{"formula": "Li3FeHP2O8", "sg": "No. 2", "xc": "r2SCAN+U", "nearest neighbours (H–O) [Å]": 1.20, "nearest neighbours (P–O) [Å]": 1.53, "nearest neighbours (Li–O) [Å]": 1.94, "nearest neighbours (Fe–O) [Å]": 2.04}
{"formula": "FeNiGa2", "sg": "No. 123", "xc": "r²SCAN", "nearest neighbours (Ni–Ga) [Å]": 2.52, "nearest neighbours (Fe–Fe) [Å]": 2.65}
{"formula": "CaMoF6", "sg": "No. 12", "xc": "r2SCAN+U", "nearest neighbours (Mo–F) [Å]": 1.94, "nearest neighbours (Ca–F) [Å]": 2.21}
{"formula": "Sc2Ni2Si3", "sg": "No. 63", "xc": "r²SCAN", "nearest neighbours (Ni–Si) [Å]": 2.29, "nearest neighbours (Sc–Si) [Å]": 2.73}